formula & space group & system & method & remark & result \\
\hline
reaction Ru(CH3)Cp(CO)2(g) + 5 NH3(g) → Ru(s) + 5 HCN(g) + 2 CO(g) + 7 H2(g) + CH4(g) & - & - & r²SCAN+rVV10//rev-vdW-DF2 & this method missed its lab check, putting depositions too far uphill & electronic energy change of the reaction, ΔE 12.27 eV; reaction Gibbs energy at 200 °C with all gaseous species at partial pressures of 1 bar 4.63 eV; reaction Gibbs energy at 300 °C with all gaseous species at partial pressures of 1 bar 3.41 eV; reaction Gibbs energy at 400 °C with all gaseous species at partial pressures of 1 bar 2.18 eV \\
Al(Me-amd)(CH3) adsorbed on Al-terminated θ-CuAl2(001) precovered with 8.2 N per nm² & - & 1.46 nm² cell, Me-amd: N,N'-dimethylacetamidinate & optB88-vdW//rev-vdW-DF2 & the same calculation in rev-vdW-DF2 missed its lab check on clean surfaces; the surface itself rearranges; the search may have missed a lower arrangement of the layer; may include a further rebuilding of the surface & formation energy w.r.t. Al(s) + CH4(g) + NH3(g) + H2(g) 1.28 eV \\
isolated neutral Ti–Br atom pair & - & lowest electronic state found, spin-unrestricted & scalar-relativistic r²SCAN & - & S² expectation value at an internuclear distance of 2 Å 3.76; S² expectation value at an internuclear distance of 2.2 Å 3.76 \\
alpha-quartz SiO2 & P3221, no. 154 & Cu interstitial defect adjacent to a substitutional C impurity at the Si site (Cu_i–C_Si), charge 0, spin 1/2, about C2 symmetry, nucleus: O with 2 Si at 1.62 to 1.63 Å, 4.26 Å from the atom with the most spin, mean of 2 alike & r²SCAN on HSE06 geometries & in a test radical the isotropic part was over 25% off the all-electron value & isotropic hyperfine parameter a for ¹⁷O -1.79 MHz; uniaxial hyperfine constant b of the oxygen-17 nucleus (A∥ = a + 2b) -1.27 MHz \\